Task: estimate the HSE06+D3(BJ) result for a neutral Te-on-S antisite (site 6 of 7) in Mo₂V₂S₇Te in P3m1 (36-atom cell) (remark: doubtful).
Answer: N(E) within ~0.4 eV of E_F 0.072 states/eV per atom

Q: What does HSE06+D3(BJ) give for the neutral Bi vacancy (site 1 of 3) in Sc₂Bi₃SbTe₉ in P1 (30-atom cell, from the pure elements) (remark: doubtful: it includes the strain energy of another functional's geometry)?
A: The energy of formation is 2.58 eV.

Task: estimate the WC result for a neutral In-on-Au antisite in Ni₂AuIn in P4/mmm (32-atom cell, from the pure elements) (remark: doubtful: it includes the strain energy of another functional's geometry).
Answer: energy of formation 0.17 eV

Q: What does HSE give for KCuH2 in I-42d?
A: The bulk elastic modulus is 34 GPa.